Crystal & Space group & Case & Functional & Remark & Isotropic ¹³⁹La hyperfine coupling a [MHz] & Axial ¹³⁹La hyperfine coupling b (A∥ = a + 2b) [MHz] \\
\hline
hexagonal La$_{2}$O$_{3}$ & P$\bar{3}$m1 & Ge$_\text{La}$–F$_\text{O}$ pair, charge +1, spin 1/2, on the O site with 6 La at a mean 2.73 Å, about Cs symmetry, nucleus: La with 7 O at 2.34 to 2.69 Å, 3.47 Å from the atom with the most spin, mean of 2 alike & r2SCAN on HSE06 geometries & this charge is never the stable one; the isotropic part lacks core polarization & 16.3 & 0.77 \\